DFT results

| Formula | Space group | Case | Method | Remark | Total magnetization of the cell [Bohr magnetons] | Highest spin magnetic moment among all atomic sites [Bohr magnetons] |
|---|---|---|---|---|---|---|
| Al3B5N8 | Cm | neutral N vacancy (site 7 of 8), 32-atom cell | DFT-r2SCAN | doubtful | 0.220 | 0.060 |
| Hf2ZrS3Se3 | P3m1 | Nb substituting for Hf (site 2 of 2), 12.5% Nb | DFT-PBEsol | - | 1 | 0.610 |
| GeSi5N8 | Pm | selenium atom occupying a nitrogen lattice site (SeN) (site 8 of 8), 1-in-16 replacement | DFT-PBEsol | - | 0.983 | 0.120 |
| YNbO4 | P21 | Hf substituting for Y, 1 in 4 | PW91 | doubtful: the moment doesn't fit the electron count, so bands are partly filled on this k-mesh | 0.565 | 0.135 |
| Zn2HfO4 | Fd-3m | Y substituting for Hf, 1 in 4 | DFT-PBE | doubtful: the moment doesn't fit the electron count, so bands are partly filled on this k-mesh | 0.785 | 0.083 |
| Sn3Si3N8 | Pm | aluminum atom occupying a silicon lattice site (AlSi) (site 2 of 3), 1-in-6 replacement | AM05 | doubtful: the moment doesn't fit the electron count, so bands are partly filled on this k-mesh | 0.773 | 0.102 |
| LiCr3O8 | Pnnm | neutral O vacancy (site 1 of 3), 48-atom cell | DFT-PBEsol | not the ground state | 13.99 | 2.074 |
| Cs3NbO8 | I-42m | neutral cesium vacancy (VCs) (8-fold site), 48-atom supercell | DFT-PBEsol | - | 1 | 0.061 |